Calculated properties

DFT-PBE run on ScGaAl2O6 (R3), R3 order with 38% unlike pairs (remark: doubtful: it includes the strain energy of another functional's geometry) finished: energy of formation = -2.76 eV/atom
PET-OMat-S (machine-learned potential) run on TaNbMoSi6 (P2221), P2221 order with 100% unlike pairs finished: shear modulus (Hill average) = 134.0 GPa, Young's modulus (Hill average) = 324.8 GPa, highest zone-centre vibration of the computed cell = 417.4 cm⁻¹, energy relative to the P2 order = 0.455 meV/atom
DFT-PBE run on InBNP (P3m1, no. 156) finished: elastic constant C44 = 47.99 GPa
GLLB-SC run on AlIn2P2As (Imm2, no. 44) finished: hole mass (harmonic mean over directions) = 0.236 m_e